First-principles data

* vanadium aluminum carbide MAX phase in No. 194, (11-20) single crystal, in-plane transport perpendicular to [1-100], fully diffuse surface scattering (p = 0): r2SCAN + a Boltzmann size-effect model (remark: not checked against measurements; its bulk resistivity comes from a calculation that missed its lab check) square-wire resistivity at 295 K (5 nm wide) 133 μΩ cm, square-wire resistivity at 295 K (10 nm wide) 96.7 μΩ cm, square-wire resistivity at 295 K (20 nm wide) 78.1 μΩ cm
* L21 Ni2ZrAl, J ∥ [1-10] on (110), single crystal, Fuchs-Sondheimer-type diffuse surfaces with p = 0: RPBE + a Boltzmann size-effect model (remark: not checked against measurements; its bulk resistivity comes from a calculation that missed its lab check; the lattice has imaginary phonons at 295 K in one or more functionals) square-wire resistivity at 295 K (5 nm wide) 80.6 μΩ cm, square-wire resistivity at 295 K (10 nm wide) 69.2 μΩ cm, square-wire resistivity at 295 K (20 nm wide) 64.0 μΩ cm
* L10 TiGa in No. 123, (110) single crystal, in-plane transport perpendicular to [001], fully diffuse surface scattering (p = 0): r2SCAN + a Boltzmann size-effect model (remark: not checked against measurements; its bulk resistivity comes from a calculation that missed its lab check) square-wire resistivity at 295 K (5 nm wide) 31.6 μΩ cm, square-wire resistivity at 295 K (10 nm wide) 21.2 μΩ cm, square-wire resistivity at 295 K (20 nm wide) 16.2 μΩ cm
* CuS2 in Pnnm, (110) top surface, current in that plane and perpendicular to [001], single crystal with fully diffuse surfaces: r2SCAN + a Boltzmann size-effect model (remark: not checked against measurements; its bulk resistivity comes from a calculation that missed its lab check) square-wire resistivity at 295 K (5 nm wide) 48.3 μΩ cm, square-wire resistivity at 295 K (10 nm wide) 34.8 μΩ cm, square-wire resistivity at 295 K (20 nm wide) 28.3 μΩ cm
* tetragonal CuAuSn in No. 139, (100) single crystal, in-plane transport perpendicular to [010], fully diffuse surface scattering (p = 0): r2SCAN + a Boltzmann size-effect model (remark: not checked against measurements; its bulk resistivity comes from a calculation that missed its lab check) square-wire resistivity at 295 K (5 nm wide) 35.7 μΩ cm, square-wire resistivity at 295 K (10 nm wide) 26.2 μΩ cm, square-wire resistivity at 295 K (20 nm wide) 21.1 μΩ cm
* face-centered tetragonal indium, (001) single crystal, in-plane transport perpendicular to [100], fully diffuse surface scattering (p = 0): r2SCAN + a Boltzmann size-effect model (remark: not checked against measurements) square-wire resistivity at 295 K (5 nm wide) 25.5 μΩ cm, square-wire resistivity at 295 K (10 nm wide) 17.3 μΩ cm, square-wire resistivity at 295 K (20 nm wide) 13.4 μΩ cm
* tetragonal CaNiN (calcium nickel nitride) in No. 131, J ∥ [1-10] on (110), single crystal, Fuchs-Sondheimer-type diffuse surfaces with p = 0: r2SCAN + a Boltzmann size-effect model (remark: not checked against measurements; its bulk resistivity comes from a calculation that missed its lab check) square-wire resistivity at 295 K (5 nm wide) 24.5 μΩ cm, square-wire resistivity at 295 K (10 nm wide) 13.6 μΩ cm, square-wire resistivity at 295 K (20 nm wide) 7.98 μΩ cm
* PtCd in P4/mmm, (101) top surface, current in that plane and perpendicular to [010], single crystal with fully diffuse surfaces: r2SCAN + a Boltzmann size-effect model (remark: not checked against measurements; its bulk resistivity comes from a calculation that missed its lab check) square-wire resistivity at 295 K (5 nm wide) 25.3 μΩ cm, square-wire resistivity at 295 K (10 nm wide) 14.2 μΩ cm, square-wire resistivity at 295 K (20 nm wide) 8.65 μΩ cm